DFT results

crystal  symmetry  method  result
monoclinic platinum iridium selenide (Pt2IrSe6)  No. 12  r²SCAN+rVV10  states at the Fermi level per eV per atom of its element (Pt 5d) 0.097; states at the Fermi level per eV per atom of its element (Ir 5d) 0.61; states at the Fermi level per eV per atom of its element (Se 4p) 0.32
tetragonal intermetallic W2RuPt  No. 123  r²SCAN  elastic constant (C11) 467 GPa; elastic constant (C12) 298 GPa; elastic constant (C13) 220 GPa; elastic constant (C33) 545 GPa; elastic constant (C44) 220 GPa; elastic constant (C66) 288 GPa
orthorhombic Np2OCl8  No. 71  r²SCAN+rVV10 shifted to the HSE06 gap  onset of direct absorption at 1 per μm 3.13 eV; computed onset above band gap 0.33 eV; onset of direct absorption at 10 per μm 3.96 eV; direct absorption at 589 nm 0.00 per μm; efficiency of an ideal solar cell 0.5 μm thick by direct absorption 3.5 %
tetragonal uranium iron carbide (U3Fe2C5)  No. 139  r²SCAN  computed band gap 0.00 eV